First-principles data

We ran r²SCAN on beryllium monohydride [No. 12] and found that its calculated band gap is 0.0 eV.